Calculated properties

Co2MnNb4Se12 [C2/m, No. 12] was studied in r2SCAN+rVV10, where its enthalpy of formation equals -0.8 eV/atom.
Within r2SCAN, PdCuZn2 [P4/mmm, No. 123] is found to have a volumetric mass density of 9.44 g cm⁻³.
Lu3Mg2MnS8 [R-3m, No. 166] was studied in r2SCAN, where its average Bader volume of Lu equals 13.5 Å^3, its average Bader volume of Mg equals 6.7 Å^3, its average Bader volume of Mn equals 10.8 Å^3 and its average Bader volume of S equals 31.3 Å^3.
Within r2SCAN+rVV10, C38H32Cl4Si2 [P-1, No. 2] is found to have an average Bader volume of Si of 4.5 Å^3, an average Bader volume of C of 11.1 Å^3, an average Bader volume of H of 7.1 Å^3 and an average Bader volume of Cl of 31.3 Å^3.